Calculated properties

We ran BLYP on CsInBr2 in R-3m (+1.5% biaxial strain in the (0001) plane) and found that its calculated energy gap is 2.8 eV.

When orthorhombic AuSi in Pnma is calculated with LDA (remark: doubtful: it includes the strain energy of another functional's geometry), the formation energy is 0.0 eV/atom.

When rhombohedral Al3PdZr2 in R-3m is calculated with r2SCAN, the formation energy is -0.7 eV/atom.

When cubic Li2SbTl in Fm-3m is calculated with r2SCAN+D3(BJ), the calculated direct gap Eg,dir is 0.443 eV.

When monoclinic Cd2Mg2SeTe5Zn2 in Pm is calculated with PBEsol, the me* is 0.10 m_e.

We ran HSE06 on orthorhombic CuIrMoW in Pmmm and found that its mean atomic volume is 14 Å^3/atom.

We ran MS2 on orthorhombic AlInSc2 in Pmmm (in the MgSc2In lattice) and found that its DOS near EF (about ±0.2 eV) is 0.838 states/eV per atom and its average electron speed at the Fermi level is 2.860 10⁵ m/s.

When monoclinic Ca2SeSnTe2 in C2/m is calculated with PBEsol (remark: doubtful: it relaxed to a cell whose proportions differ from the given one's by over 8%), the calculated energy gap is 0.9 eV.